r2SCAN+U gives Fr4Np3Si4O17 (C2/m) a total magnetic moment per atom of 0.11 Bohr magnetons per atom.
r2SCAN+rVV10 predicts that TaNb5Te12 (C2/m) has a total magnetic moment per atom of 0.00 Bohr magnetons per atom.